First-principles data

When an In atom (bonded to 5 O; 3.52 Å from the defect) at interstitial H (charge -1; as H on metal; nearest metals Ga at 1.6 Å, Zn at 1.8 Å, Ga at 2.9 Å, In at 3.0 Å and Ga at 3.2 Å) in InGaZnO4 in the amorphous phase is calculated with r²SCAN (remark: such values missed their lab check, which had only other elements; a learned potential made the glass; usually not the lowest form at this charge), the ¹¹⁵In C_Q is 131 MHz and the asymmetry parameter of the nuclear quadrupole interaction is 0.37.
We ran HSE06 ΔSCF on r²SCAN+rVV10 geometries on an N atom (in C6H19AlN3; bonded to H, 2 C and Al) of reacted Al(NMe2)3 (turned into C6H19AlN3 (with H from the slab, on Si)) on H–Si(100)(2×1) with one Si–H bond per dimer atom (coverage 0.85 × 10¹⁴ cm⁻²) (remark: not checked against measurements; other products may be lower) and found that its ΔEB(N 1s) relative to N bonded to 2 C and Al in Al(NMe2)3(g) is 2.13 eV.
When polar orthorhombic (Pca21) ZrO2 with Ti on 3.12% of the cation sites (stress-free, one quasi-random Zr31TiO64 cell, uniform polarization reversal with oxygen crossing the cation planes, through Pbcm) is calculated with r²SCAN+rVV10 (remark: not checked against measurements), the barrier height for polarization switching is 122.9 meV per formula unit, the ΔE between final and initial polarization states, E_final − E_initial, with dopants kept on their original sites is 0.1 meV per formula unit and the Ps along c (ΔP/2) is 67.3 μC cm⁻².
We ran harmonic transition-state theory on RPBE//rev-vdW-DF2 on the loss of one H atom from adsorbed CH3CHO to the Ni/Si-terminated NiSi(111) surface, leaving CH3CO* and H* and found that its log10 k_fwd (s⁻¹) at 200 °C is 5.5, its log10 k_fwd (s⁻¹) at 300 °C is 6.8, its log10 k_fwd (s⁻¹) at 400 °C is 7.8, its log10(k_rev/s⁻¹) at 300 °C, per site at unit coverages is 5.7 and its log10 of the reaction probability per gas-surface collision at 300 °C is -1.0.
We ran r²SCAN+rVV10 on rescaled rev-vdW-DF2 geometries on one hafnium atom incorporated on the cobalt sublattice of CoSi2 at 0.7 Å below the silicon-terminated (111) face (remark: the same calculation in rev-vdW-DF2 missed its lab check on pure metals; the thin clean slab is slightly more stable with its upper planes slid) and found that its E_sub (Hf from Hf(s), Co to FM Co(s)) is 0.97 eV.
We ran transition-state theory on optB88-vdW//r²SCAN+rVV10 on the reaction [C5H6O2]H* + HfCp(NMe2)3 → [C5H6O2]Hf(C5H5)(NMe2)2* + HNMe2 (HfCp(NMe2)3 = (cyclopentadienyl)tris(dimethylamido)hafnium) at a full inhibitor layer of acetylacetone (enol) (bound by Hacac → C5H7O2* + ½ H2; 2.5 per nm²) on clean (0001) facet of Ru (1.57 nm² periodic slab, gas held at 10 Pa) (remark: not checked against measurements; with estimated vibrations) and found that its log10(r_net / s⁻¹) per site at 150 °C, competing reactions neglected is -1.5, its log10(r_net / s⁻¹) per site at 250 °C, competing reactions neglected is -2.6 and its log10(r_net / s⁻¹) per site at 350 °C, competing reactions neglected is -3.3.
When a zero-bias junction of FE HfO2(001) (Pca2_1) with Nb-terminated NbN(111) on both sides (thickness: 8 cation planes, electrodes: NbN (B1) strained to the film, model: abrupt single-domain, P reference: cubic fluorite) is calculated with r²SCAN+rVV10 (remark: not checked against measurements), the Ez in the film (+z along the out-of-plane polarization) is 3.7 MV/cm.
We ran r²SCAN on r²SCAN+rVV10 geometries on a C atom (bonded to H, O and 2 C) of intact adsorbed AlMe2(OiPr) on Si3N4(0001) (β phase, NH2: 6.0 nm⁻², NH: 6.0 nm⁻²) (coverage 0.67 × 10¹⁴ cm⁻²) and found that its net Bader charge of the carbon atom in the ground state is 0.58 e, its Bader charge on C in the core-hole state, including the charge of the hole is -0.54 e and its ΔN_Bader of the adsorbate (core-hole state minus ground state, overestimates charge transfer) is 0.08.
We ran HSE on an interstitial Mo atom in monoclinic HfO2 in P2_1/c, monoclinic (charge +2, spin 1, about Ci symmetry, nucleus: Hf with 7 O at 2.05 to 2.30 Å and 1 Mo at 2.56 Å, 2.56 Å from the atom with the most spin, mean of 2 alike) (remark: hardly checked against measurements for such a metal; the ground state is unsure; the isotropic part lacks core polarization) and found that its hafnium-177 hyperfine interaction tensor eigenvalue closest to zero is -2.97 MHz, its ¹⁷⁷Hf principal hyperfine coupling constant (middle by magnitude) is -3.06 MHz and its principal component of A(¹⁷⁷Hf) with the largest absolute value is -3.51 MHz.
We ran HSE on a Li dopant on an Al site in Al1 N1 (most stable geometry for each charge state) (remark: not checked against measurements) and found that its Fermi level above EV at which the stable charge state changes between -1 and -2, for a hydrostatic volume change of -1.5% is 1.808 eV, its Fermi level above EV at which the stable charge state changes between -1 and -2, for a hydrostatic volume change of +1.5% is 1.796 eV, its defect level E(-1/-2) − Ev, (001) biaxial strain of -2% is 1.924 eV, its defect level E(-1/-2) − Ev, (001) biaxial strain of +2% is 1.642 eV, its Fermi level above EV at which the stable charge state changes between -1 and -2, for the lowest-energy defect orientation at -1% strain under uniaxial stress along [100] is 1.830 eV and its Fermi level above EV at which the stable charge state changes between -1 and -2, for the lowest-energy defect orientation at +1% strain under uniaxial stress along [100] is 1.773 eV.
We ran r²SCAN+rVV10//rev-vdW-DF2 on SiH(CH3)3* → Si(CH3)3* + H* on Co(0001) (remark: not checked against measurements) and found that its ΔrE for separately adsorbed species is -1.19 eV.
When one boron atom captured by a single vacancy in cubic W in Im-3m, cubic (vacancies in thermal equilibrium, B2H6 and H2 partial pressures of 1 bar each, neglecting compound formation) is calculated with PBEsol on rescaled r²SCAN geometries (remark: not checked against measurements), the common logarithm of the equilibrium B-to-host atom ratio in solid solution at 100 °C is -27.5, the common logarithm of the equilibrium B-to-host atom ratio in solid solution at 400 °C is -12.3 and the common logarithm of the equilibrium B-to-host atom ratio in solid solution at 800 °C is -5.2.